Calculated properties

Crystal & Symmetry & Case & Method & Remark & Result & observed \\
\hline
BiFeO3 & R3c & - & DFT (PBEsol) & not the ground state & degree of spin polarisation around E$_{F}$ -57.78 %; largest atomic spin magnetic moment 2.795 Bohr magnetons & ordered moment = 3.8 μB (for Fe, approximate) \\
Co$_{2}$O$_{2}$SeTeZn$_{2}$ & P3m1, no. 156 & 1 + 1 superlattice & DFT (PBE) & - & degree of spin polarisation around E$_{F}$ -76.90 %; largest atomic spin magnetic moment 2.179 Bohr magnetons & - \\
CoPtCu intermetallic & Imm2, no. 44 & - & DFT (PBEsol) & - & degree of spin polarisation around E$_{F}$ -64.06 %; largest atomic spin magnetic moment 1.775 Bohr magnetons & - \\
Sr2TiRuO6 & P4/mmm & - & DFT (PBE) & doubtful: the k-mesh, or the interpolation on it, may be too coarse & degree of spin polarisation around E$_{F}$ 1.32 %; largest atomic spin magnetic moment 0.103 Bohr magnetons & - \\
Mn2Fe2Pt2CoNi & Pm & 1 + 1 superlattice & DFT-LDA & - & degree of spin polarisation around E$_{F}$ -3.62 %; largest atomic spin magnetic moment 2.714 Bohr magnetons & - \\
CaO$_{6}$ReScSr & F$\bar{4}$3m, no. 216 & 1 + 1 superlattice & DFT (PBEsol) & doubtful & degree of spin polarisation around E$_{F}$ 13.12 %; largest atomic spin magnetic moment 0.398 Bohr magnetons & - \\
Mn$_{2}$Fe$_{2}$CoNi intermetallic & P4mm, no. 99 & 1 + 1 superlattice & DFT (PBEsol) & - & degree of spin polarisation around E$_{F}$ 8.37 % & - \\
CoPtNi & Imm2 & - & LDA (VWN) & - & degree of spin polarisation around E$_{F}$ -48.06 %; largest atomic spin magnetic moment 1.808 Bohr magnetons & - \\